First-principles data

compound & space group & system & method & remark & result \\
\hline
Sc3NiCu2 & Cmmm & +3% biaxial strain in the (001) plane & DFT (r2SCAN) & - & lattice parameter a 4.678 angstrom; b lattice parameter 13.98 angstrom; c lattice constant 3.118 angstrom; mass density 5.223 g/cc; average nearest-neighbor distance 2.780 angstrom; distance from copper to the closest atom in its first coordination shell 2.812 angstrom \\
CdMn₂SnO₆ & R3 & - & DFT (r2SCAN) & - & V/N 11.4 Å³ per atom \\
SrIrRh & Imma & - & DFT-PBEsol & - & DOS near E_F (about ±0.2 eV) 1.020 states/eV per atom; G_H 54.16 GPa; Young's modulus E in the Hill approximation 144.5 GPa; orientationally averaged unscreened plasma frequency 3.815 eV; ρ_0λ averaged over transport directions 12.89 10⁻¹⁶ Ω m²; Poisson's ratio (Voigt–Reuss–Hill average) 0.334 \\
HfSi₃C₄ & P4̄m2 & - & mBEEF & doubtful & harmonic mean of the directional hole effective masses 0.725 m0 \\
NbVRh₂Pt₂Zn₂ & C222 & - & PBEsol+SOC & - & DOS near E_F (about ±0.2 eV) 0.547 states/eV per atom; maximum site-projected spin moment 0.543 μ_B; largest orbital moment magnitude on any atom 0.026 μ_B \\
Ni4ZnSb & C2/m & - & MACE-MPA-0 (machine-learned potential) & - & compression modulus 148 GPa \\
CuV2O6 & P-1 & -1% uniaxial strain along [001] & DFT-PBEsol & - & lowest Γ-point phonon frequency excluding acoustic modes (imaginary reported as negative) 101.3 cm-1 \\
SrBi₂O₆ & P3̄1m & under biaxial strain of +1.5% in the (101̄0) plane & DFT (r2SCAN) & without LO-TO splitting & highest-frequency Γ mode without LO–TO splitting 570 cm-1 \\
La2GaGe3 & C2 & - & vdW-DF2 & doubtful: it relaxed to a cell whose proportions differ from the given one's by over 8% & calculated band gap E_g 0.00 eV \\
TaV2Si6 & C222 & - & DFT (r2SCAN) & - & lattice parameter a 4.652 angstrom; b lattice parameter 7.982 angstrom; c lattice constant 6.402 angstrom; mass density 6.306 g/cc; average nearest-neighbor distance 2.488 angstrom \\
HfTiN2S & I4mm & -1% biaxial strain in the (001) plane & hybrid DFT (HSE06) & - & calculated band gap E_g 1.75 eV \\
Y2HfAs3 & P-3m1 & on the lattice of Y2HfP3 & DFT (r2SCAN) & - & average nearest-neighbor distance 2.735 angstrom; As-site bond length averaged over the 6 nearest neighbours 2.757 angstrom \\
PbBiO2F & P21/m & +0.75% uniaxial strain along [001] & EV93 & - & calculated band gap E_g 2.73 eV \\
WAs2 & C2/m & -0.5% biaxial strain in the (001) plane & DFT-PBEsol & - & DOS near E_F (about ±0.2 eV) 0.377 states/eV per atom; energy relative to the unstrained structure 0.817 meV per atom; mean in-plane normal stress in the tension-positive convention -1.575 GPa \\
HgZnTe2 & P-4m2 & - & DFT-PBEsol & - & lowest Γ-point phonon frequency excluding acoustic modes (imaginary reported as negative) 19.67 cm-1 \\
CaMg₃C₆ & Pm & - & DFT-PBEsol & - & harmonic mean of the directional hole effective masses 1.433 m0; G_H 29.50 GPa; Young's modulus E in the Hill approximation 79.24 GPa; frequency of the highest optical mode at Γ in the computed cell 1756 cm-1; mixing energy relative to Mg₂C₃ and Ca₂C₃ in the Pnnm structure 18.4 meV per atom; Poisson's ratio (Voigt–Reuss–Hill average) 0.343 \\
Li₃Te & Pm3̄m & cell parameters taken from Ag₃Te & hybrid DFT (HSE06) & - & DOS near E_F (about ±0.2 eV) 0.166 states/eV per atom \\
Al3P2As & P-4m2 & - & GFN1-xTB (tight binding) & - & G_H 34.82 GPa; Young's modulus E in the Hill approximation 89.50 GPa; C11 124.1 GPa; C12 30.38 GPa; C13 54.13 GPa; C33 99.72 GPa \\
ordered TiSSe₀.₅Te₀.₅ & P3m1 & - & r2SCAN+rVV10 & without LO-TO splitting & highest-frequency Γ mode without LO–TO splitting 369 cm-1 \\
NaGaAs & C2/m & at 6 GPa & BLYP+D3(BJ) & without LO-TO splitting & highest-frequency Γ mode without LO–TO splitting 296 cm-1 \\
Zr₂TiAu & P4/mmm & - & hybrid DFT (HSE06) & - & lowest Γ-point phonon frequency excluding acoustic modes (imaginary reported as negative) 90.89 cm-1 \\
MnP-type palladium monosilicide & - & (001) biaxial strain, ε_∥ = -3%, ε_⊥ = 0 & DFT (r2SCAN) & without LO-TO splitting & highest-frequency Γ mode without LO–TO splitting 414 cm-1 \\
InGa₄N₃As₂ & R3m & - & DFT (r2SCAN) & - & V/N 16.4 Å³ per atom \\
MoFeCoSi & F4̄3m & - & PET-OMat-S (machine-learned potential) & - & lowest Γ-point phonon frequency excluding acoustic modes (imaginary reported as negative) 178.8 cm-1 \\